Computed values

- reaction Al(C2H5)2(EtCp)* → Al(C2H5)(EtCp)* + C2H5* on Al/Ni-terminated NiAl(110): rev-vdW-DF2 (remark: this method missed its lab check; the path may not begin at the reactant's pose) energy of the transition state relative to the gas-phase reactant -1.18 eV